r²SCAN gives H_i in amorphous InGaZnO4 generated with a cooling rate of 3 K/ps (charge -1, as a hydroxyl whose O is bonded to Ga at 1.91 Å, In at 2.31 Å, with the next O 2.33 Å from H) (remark: a learned potential made the glass; this method's wavenumbers just missed their lab check) a harmonic O-H stretching frequency of 3720 1/cm, a bond length d(O-H) of 0.967 Å and a Bader charge on H of 0.56 e.